compound	symmetry	case	functional	volume per atom [Å³/atom]
Cu4InAu3Sn4	#99	(001) plane strained biaxially by +0.8%	PET-OMAD-S (machine-learned potential)	18.5